Simulation summary

a (310)-oriented cubic Hf4ReOs3 surface (Im-3m, #229) was studied in r²SCAN, where its surface energy γ equals 3.27 J/m².

tetragonal CsPd4AlGe2 (P4/mmm, #123) was studied in r²SCAN, where its net spin moment equals 0.00 Bohr magnetons per atom.

orthorhombic PrIr2B2 (Fddd, #70) was studied in r²SCAN, where its density equals 11.99 g/cm³, its formation energy ΔEcp relative to the most competing phases equals -69 meV/atom and its DOS at EF equals 0.40 per eV per atom.

Within r²SCAN, orthorhombic MgAu2HfO4 (Pbcm, #57) is found to have an atomic volume of 13.5 Å3/atom.

hexagonal Ti6Sn3C4 (P-6m2, #187) was studied in r²SCAN, where its net spin moment equals 0.00 Bohr magnetons per atom.

monoclinic Mo9O26 (P2/c, #13) was studied in r2SCAN+U (remark: the magnetic order is undecided), where its largest local moment equals 0.20 μB, its saturation magnetisation μ_0M_s equals 0.00 T and its FM stabilisation energy against the most favourable competing order equals 0.0 meV per magnetic atom.

orthorhombic K2Sn2O3 (Pmmn, #59) was studied in HSE, where its calculated band gap equals 1.76 eV.

Within HSE, chalcopyrite copper aluminum sulfide is found to have a net spin moment of 0.00 Bohr magnetons per atom.